First-principles data

F12Ta2V in P-1; r2SCAN+SOC; orbital magnetic moment of tantalum with spins along [1 −0.45 0.52] -0.007 Bohr magnetons; orbital magnetic moment of vanadium with spins along [1 −0.45 0.52] -0.034 Bohr magnetons; orbital magnetic moment of tantalum with spins along [1 −0.88 −0.43] -0.006 Bohr magnetons; orbital magnetic moment of vanadium with spins along [1 −0.88 −0.43] -0.032 Bohr magnetons